DFT results

Q: What does r2SCAN give for an O atom (bonded to 1 In and 3 Zn; 3.21 Å from the defect) at an O vacancy with one H 4.0 Å away (charge -1; as H on metal; the missing O was bonded to 2 In and 1 Ga; the metals nearest to the vacant site are Zn at 1.7 Å, In at 2.0 Å, In at 2.5 Å, Zn at 3.0 Å and Ga at 3.5 Å) in amorphous InGaZnO4 (cooled at 270 K/ps) (remark: such values missed their lab check; a learned potential made the glass; it may ionize in a larger cell; metals trap two of the electrons, and in HSE06 such forms are almost never as stable as charge +1; the sign means little, as η is near 1)?
A: The ¹⁷O NMR quadrupolar coupling parameter C_Q is 2.25 MHz and the asymmetry η$_{Q}$ of the quadrupole coupling tensor is 0.94.